DFT results

| compound | symmetry | functional | remark | result |
|---|---|---|---|---|
| monoclinic Ni3Te2 | P21/m, #11 | r2SCAN+rVV10 | - | density 8.44 g/cm^3; energy above the convex hull of competing phases 9 meV per atom; atomization energy per atom 4.11 eV atom⁻¹; N(E_F) 0.77 per eV per atom |
| monoclinic Ti9GeO20 | C2/m, #12 | HSE06 | - | calculated electronic band gap 3.4 eV |
| tetragonal pentatungsten trisilicide(101) surface | - | r2SCAN | on (101), with the saddle 0.45 eV below the gas | r2SCAN H2O(g) dissociative chemisorption barrier 0.00 eV |
| sulvanite-type copper vanadium selenide | - | HSE06 | - | calculated electronic band gap 1.7 eV |